{"compound": "wurtzite Al0.67Sc0.33N(0001) thin-film capacitor with its top and bottom Al(111) electrodes shorted together", "system": "16-cation-layer monodomain film, zigzag-chain ordering of the minority cation, abrupt interfaces, face-centered cubic aluminum strained to match", "method": "r2SCAN+rVV10", "remark": "not checked against measurements", "mean out-of-plane polar cation-anion offset in the bulk [Å]": 0.50}
{"compound": "the reaction Al(acac)(CH3)2* → Al(CH3)2* + acac* on Mo(110)", "system": "acac: acetylacetonate", "method": "RPBE//rev-vdW-DF2", "activation barrier from the adsorbed reactant [eV]": 0.22, "energy of the transition state relative to the gas-phase reactant [eV]": -0.24}
{"compound": "AsNbNi", "space_group": "Pnma", "system": "at the r2SCAN equilibrium geometry, lattice constants ordered b < a < c", "method": "r2SCAN + spin-orbit coupling + Boltzmann transport with a constant mean free path", "remark": "not checked against measurements", "transverse orbital magnetoresistance Δρ/ρ (averaged over three axes, with field times mean free path at 100 T nm) [%]": 8.0, "transverse orbital magnetoresistance Δρ/ρ (averaged over three axes, with field times mean free path at 1000 T nm) [%]": 210, "longitudinal orbital magnetoresistance Δρ/ρ (averaged over three axes, with field times mean free path at 100 T nm) [%]": 3.4, "longitudinal orbital magnetoresistance Δρ/ρ (averaged over three axes, with field times mean free path at 1000 T nm) [%]": 34}
{"compound": "isolated neutral Be–Be atom pair", "system": "zero of energy at infinitely separated atoms, lowest electronic state obtained", "method": "scalar-relativistic CCSD(T)", "remark": "not checked against measurements", "interaction energy (0.05 Å apart) [eV]": 3516.2, "interaction energy (0.07 Å apart) [eV]": 2280.9, "interaction energy (0.1 Å apart) [eV]": 1403.5, "interaction energy (0.125 Å apart) [eV]": 1020.3, "interaction energy (0.15 Å apart) [eV]": 778.1, "interaction energy (0.2 Å apart) [eV]": 492.3}
{"compound": "bare monoclinic ZrO2(-111)", "system": "ordered monolayer of the carboxylic acid C9H18O2 (R-COOH → RCOO* + H*, R = octyl, H* on a surface anion), 2.25 molecules per nm², 1 per cell", "method": "optB88-vdW on rev-vdW-DF2 geometries", "remark": "not checked against measurements", "reaction energy per molecule (from the uncoated surface and the gas, negative if favourable) [eV]": -3.36}
{"compound": "amorphous Al2O3 with 7.2 OH per nm²", "system": "reaction O-H* + MoO2Cl2 → O-MoO2Cl* + HCl at a full inhibitor layer of ethanethiol (bound by EtSH + OH* → C2H5S* + H2O; 4.5 per nm²), less one molecule per cell,, 1.11 nm² cell, gas at 10 Pa", "method": "transition-state theory on rev-vdW-DF2//r2SCAN+rVV10", "remark": "not checked against measurements; one patch of a glass that a learned potential made; the slab has a lower form; with estimated vibrations", "Arrhenius activation energy of the reaction from the adsorbed state (400 °C) [eV]": 0.57, "log10 of the rate constant of the reaction from the adsorbed state in s⁻¹ (400 °C)": 9.0, "log10 of the reverse rate constant in s⁻¹ (400 °C)": 11.1, "log10 of the reaction probability per collision (400 °C)": -1.9}
{"compound": "TaSi2", "space_group": "P6222", "system": "Au on Ta's site, rich limits set by the pure elements or spontaneous vacancies, ignoring other compounds", "method": "RPBE on r2SCAN geometries", "remark": "not checked against measurements", "solution energy (Ta-rich, Au from bulk Au) [eV]": 3.62, "solution energy (Si-rich, Au from bulk Au) [eV]": 2.29}
{"compound": "pristine Cu(111)", "system": "reaction SiH(NMe2)3 → Si(NMe2)3* + H* (SiH(NMe2)3 = tris(dimethylamino)silane), A = 0.88 nm² per cell", "method": "rev-vdW-DF2//r2SCAN+rVV10", "remark": "r2SCAN+rVV10 missed its lab check on barriers", "activation barrier (from the adsorbed state) [eV]": 0.20, "transition-state energy (relative to the separated reactants) [eV]": -0.55}
{"compound": "reaction SiH2SiH2* → 2 SiH2* on Si-terminated C49-TiSi2(021) (axes a < c < b)", "method": "optB88-vdW//rev-vdW-DF2", "remark": "not checked against measurements", "reaction energy (each species adsorbed separately) [eV]": 0.54}
{"compound": "gas-phase dissociative ionization e⁻ + TeH(NEtMe) → Te(NEtMe)⁺ + H + 2 e⁻", "method": "B2GP-PLYP-D3(BJ)//ωB97X-D3(BJ)", "remark": "not checked against measurements; a ground state's spin is unsure", "thermochemical threshold energy at 0 K [eV]": 9.71}
{"compound": "amorphous SiBCN with 8% H (modelled as Si28B24N54C8H10)", "system": "reaction Si-C + HBr → Si-Br + H-C of one molecule with one Si-C bond, at one 1.89 Å bond picked for a low transition state and as typical, with the attacked Si bonded to 2 N and 2 C, and the leaving C to 1 B and 3 Si at angles of 81°, 103° and 115° to the bond", "method": "PBE0-D3(BJ) on r2SCAN+rVV10 geometries", "remark": "the glass is a bond-switching model; this glass's gap and easiest reactions may be those of defects", "calculated gap of the cell at Γ (before the molecule comes) [eV]": 4.30}
{"compound": "amorphous Si3N4 surface with 4.3 NH2 nm⁻² and 4.3 NH nm⁻²", "system": "reaction [C2H3O2]* + MoF6 → F* + [C2H3O2]MoF5 at a full inhibitor layer of acetic acid (bound by AcOH + NH2* → C2H3O2* + NH3; 4.3 per nm²), A = 1.16 nm² per cell", "method": "r2SCAN+rVV10", "remark": "not checked against measurements; from a constrained structure, not a true saddle; its edge-sharing tetrahedra may be unusually reactive; one patch of a glass that a learned potential made; the slab has a lower form", "transition-state energy (relative to the separated reactants) [eV]": 0.50, "activation barrier (from the adsorbed state) [eV]": 1.10}